Calculated properties

With r2SCAN, we obtain for monoclinic Zr₆N₅(110) (C2/m) (13.9 Å thick layer) an electronic DOS in a window of about ±0.2 eV centered on the Fermi energy of 0.429 states/eV per atom.
Calculations on the (100) surface of CaAg2Ga (Pnma) (7.7 Å film) with r2SCAN (remark: doubtful) yield an electronic DOS in a window of about ±0.2 eV centered on the Fermi energy of 0.455 states/eV per atom.
With r2SCAN, we obtain for the (110) surface of TiTaW2 (F-43m) (9.0 Å film) an electronic DOS in a window of about ±0.2 eV centered on the Fermi energy of 1.157 states/eV per atom.
With r2SCAN, we obtain for the (100) surface of Ti2Si (I4/mcm) (15.2 Å film) an electronic DOS in a window of about ±0.2 eV centered on the Fermi energy of 0.653 states/eV per atom.
Calculations on monoclinic Rh₂In₅(110) (C2/m) (11.1 Å thick layer) with r2SCAN yield an electronic DOS in a window of about ±0.2 eV centered on the Fermi energy of 0.433 states/eV per atom.
Calculations on rhombohedral Ti₃AgTe₆(11-20) (R-3) (13.1 Å thick layer) with HSE06 yield an electronic DOS in a window of about ±0.2 eV centered on the Fermi energy of 0.326 states/eV per atom.
With r2SCAN, we obtain for rhombohedral CaLa₂P(11-20) (R-3m) (6.0 Å thick layer) an electronic DOS in a window of about ±0.2 eV centered on the Fermi energy of 1.454 states/eV per atom.
Calculations on ScTaGa (P4/nmm) with PBEsol+SOC yield an electronic DOS in a window of about ±0.2 eV centered on the Fermi energy of 0.578 states/eV per atom.
Calculations on monoclinic NiNb₂S₄Se₂ (C2/m) with r²SCAN+D3(BJ) yield an electronic DOS in a window of about ±0.2 eV centered on the Fermi energy of 0.180 states/eV per atom.
Calculations on hexagonal CaCdPb(10-10) (P-62m) (13.3 Å thick layer) with r2SCAN yield an electronic DOS in a window of about ±0.2 eV centered on the Fermi energy of 0.318 states/eV per atom.
With LDA, we obtain for cubic InNiSb(110) (F-43m) (6.6 Å thick layer) an electronic DOS in a window of about ±0.2 eV centered on the Fermi energy of 0.653 states/eV per atom.
With r2SCAN, we obtain for tetragonal Rh₅AgIn₄(110) (P4/mmm) (9.0 Å thick layer) an electronic DOS in a window of about ±0.2 eV centered on the Fermi energy of 0.664 states/eV per atom.
Calculations on Pd2Bi (P-62m) with PBEsol yield an electronic DOS in a window of about ±0.2 eV centered on the Fermi energy of 0.555 states/eV per atom, a polycrystalline shear modulus in the Voigt-Reuss-Hill approximation of 22.29 GPa, a modulus of elasticity (Hill average) of 63.19 GPa, a second-order elastic constant C11 of 176.1 GPa, a second-order elastic constant C12 of 133.0 GPa and a second-order elastic constant C13 of 101.5 GPa.
With r2SCAN, we obtain for cubic Pt₃In₈Ga(111) (Pm-3m) (3.7 Å thick layer) (remark: doubtful) an electronic DOS in a window of about ±0.2 eV centered on the Fermi energy of 0.557 states/eV per atom.
Calculations on hexagonal La₆IrSn₂(10-10) (P-62m) (7.3 Å thick layer) with PBEsol yield an electronic DOS in a window of about ±0.2 eV centered on the Fermi energy of 1.158 states/eV per atom.
With PBEsol, we obtain for trigonal Hf₂VCN₂ (P3m1) an electronic DOS in a window of about ±0.2 eV centered on the Fermi energy of 0.379 states/eV per atom, a polycrystalline shear modulus in the Voigt-Reuss-Hill approximation of 178.0 GPa, a modulus of elasticity (Hill average) of 437.4 GPa, a second-order elastic constant C11 of 489.5 GPa, a second-order elastic constant C12 of 130.2 GPa and a second-order elastic constant C13 of 177.7 GPa.
With r2SCAN, we obtain for ScHfZn2 (P4/mmm) an electronic DOS in a window of about ±0.2 eV centered on the Fermi energy of 0.702 states/eV per atom and an avg. Fermi velocity v_F of 3.149 10⁵ m/s.
Calculations on tetragonal MgMo₄Ir₅(110) (P4/mmm) (7.8 Å thick layer) with r²SCAN+SOC (remark: doubtful) yield an electronic DOS in a window of about ±0.2 eV centered on the Fermi energy of 0.832 states/eV per atom.
With r²SCAN+rVV10, we obtain for the (010) surface of NbCoGe (Pnma) (3.7 Å film) an electronic DOS in a window of about ±0.2 eV centered on the Fermi energy of 0.956 states/eV per atom.
Calculations on tetragonal V₂MoPd(110) (P4/mmm) (8.7 Å thick layer) with PBEsol yield an electronic DOS in a window of about ±0.2 eV centered on the Fermi energy of 0.954 states/eV per atom.
Calculations on tetragonal TaRhNiCu(100) (I-4m2) (7.6 Å thick layer) with LDA yield an electronic DOS in a window of about ±0.2 eV centered on the Fermi energy of 0.865 states/eV per atom.
With PBEsol, we obtain for monoclinic Ta₅Pt (C2/m) an electronic DOS in a window of about ±0.2 eV centered on the Fermi energy of 0.660 states/eV per atom.
Calculations on cubic CoSeS(001) (P2₁3) (8.3 Å thick layer) with PBEsol yield an electronic DOS in a window of about ±0.2 eV centered on the Fermi energy of 0.520 states/eV per atom.
With LDA, we obtain for tetragonal LaAg₃Al(100) (I4mm) (6.4 Å thick layer) (remark: doubtful) an electronic DOS in a window of about ±0.2 eV centered on the Fermi energy of 0.724 states/eV per atom.
Calculations on monoclinic HfNbTi₂C₄ (Cm) with HSE06 yield an electronic DOS in a window of about ±0.2 eV centered on the Fermi energy of 0.173 states/eV per atom.
With r²SCAN+rVV10, we obtain for orthorhombic Cu₃ZnAl₂(001) (Imma) (6.3 Å thick layer) (remark: doubtful) an electronic DOS in a window of about ±0.2 eV centered on the Fermi energy of 0.245 states/eV per atom.
With HSE06, we obtain for orthorhombic CaNiAl(010) (Pbcm) (15.0 Å thick layer) an electronic DOS in a window of about ±0.2 eV centered on the Fermi energy of 0.387 states/eV per atom.
Calculations on the (100) surface of Ir3Rh (I4/mmm) (3.8 Å film) with PBEsol yield an electronic DOS in a window of about ±0.2 eV centered on the Fermi energy of 1.950 states/eV per atom.
Calculations on monoclinic Y₂PdGa₂(010) (C2/m) (4.3 Å thick layer) with BEEF-vdW yield an electronic DOS in a window of about ±0.2 eV centered on the Fermi energy of 0.926 states/eV per atom.
Calculations on hexagonal Mg₄IrPtSi₂(11-20) (P-6m2) (10.5 Å thick layer) with PBEsol yield an electronic DOS in a window of about ±0.2 eV centered on the Fermi energy of 0.288 states/eV per atom.
With PBEsol, we obtain for hexagonal ZrNiAl(10-10) (P-62m) (17.8 Å thick layer) an electronic DOS in a window of about ±0.2 eV centered on the Fermi energy of 0.642 states/eV per atom.
Calculations on a film with its surfaces parallel to the (110) planes of MgLaNiAl (about 8 Å thick, orientation given in the ordered crystal's axes, with thallium in place of the outermost aluminum) with TASK yield an electronic DOS in a window of about ±0.2 eV centered on the Fermi energy of 0.737 states/eV per atom.